Within DFT (LDA), hexagonal ordered In0.5Ga0.5O [P63/mmc, hexagonal] is found to have a volume of 12.3 Å³ per atom. BaK2S2 [P-3m1] was studied in DFT-PBE, where its volume equals 33.4 Å³ per atom. Within PBE+rVV10L, orthorhombic VWO5 [Amm2, orthorhombic] (remark: doubtful: it includes the strain energy of another functional's geometry) is found to have an energy of formation of -2.20 eV per atom. Within PBE+D3, a nanosheet of SnMgO2 (+3% uniaxial strain along the shortest lattice vector, other dimensions fixed) (remark: doubtful) is found to have an ionization potential of 3.67 eV.